First-principles data

Formula  System  Functional  Remark  Result
Nb on Hf's site near the interface of amorphous HfO2 on amorphous SiO2  0.2 Å into the amorphous HfO2 from interface 2, at a site bonded to 7 O, Fermi level at the VBM of amorphous HfO2, against bcc Nb and hcp Hf  r²SCAN  one site in one model; not checked against measurements  E$_{form}$(q = +1) 0.84 eV; E$_{form}$(q = 0) 3.32 eV
NH$_{2}$N adsorbate on Pt(111)  -  rev-vdW-DF2  this method missed its lab check  formation energy referenced to gas-phase NH$_{3}$ and H$_{2}$ 1.37 eV
SiCl$_{2}$CH$_{3}$–NiSi(010) adsorption system (nickel/silicon surface termination, Miller indices in the b < a < c setting)  -  optB88-vdW//rev-vdW-DF2  the same calculation in rev-vdW-DF2 missed its lab check  formation energy w.r.t. CH$_{4}$(g) + SiH$_{4}$(g) + HCl(g) + H$_{2}$(g) -2.66 eV
a Ge vacancy near the interface of SiO2 on relaxed Si0.25Ge0.75(001)  9.0 Å into the Si0.25Ge0.75 from interface 2, at a site bonded to 3 Ge + 1 Si, Fermi level at the VBM of Si0.25Ge0.75, against Ge  HISS  one site in one model; not converged with the cell's size; not checked against measurements  E$_{form}$(q = +1) 4.11 eV; E$_{form}$(q = -2) 5.23 eV; E$_{form}$(q = -3) 6.28 eV